dissociative electron capture by gaseous C$_2$F$_5$CN to form the C$_2$F$_5$⁻ anion and neutral CN, parent molecule: pentafluoropropionitrile by B2GP-PLYP-D3(BJ)//ωB97X-D3(BJ) (remark: not checked against measurements) → thermochemical threshold E$_{th}$(0 K) 3.03 eV
second transition state in the aqueous cleavage of the Si-O bond of Si(OH)3-OGe(OH)3 (a cluster model of SiGe's oxide) by HF2⁻, 3 further explicit waters, etchant at 1 mol/L, associative path; at this point: H transfer by ωB97M-V/SMD//B3LYP-D4 → Si–O(leaving group) Wiberg bond index 0.45, central Si atomic charge (IAO) 1.92 e, q$_{IAO}$(leaving O) -0.86 e
gas-phase electron–SiF$_2$(OH) collision process yielding the SiF(OH)⁺ fragment ion, a neutral F atom and 2 free electrons by r²SCAN-D4//ωB97X-D3(BJ) (remark: not checked against measurements) → thermochemical threshold E$_{th}$(0 K) 14.36 eV
a-InGaZnO$_4$ obtained at a quenching rate of 3 K ps⁻¹, Zn atom (bonded to 4 O; to 5 O without the defect; 3.33 Å from the defect) at interstitial H (charge +1; as a hydroxyl; nearest metals Ga at 2.3 Å, Ga at 2.7 Å, In at 2.8 Å, Zn at 2.9 Å and In at 3.0 Å) by HSE06 on r²SCAN geometries (remark: such values missed their lab check; a learned potential made the glass; includes a lasting rearrangement of the glass) → ⁶⁷Zn NQCC (C_Q) 24.2 MHz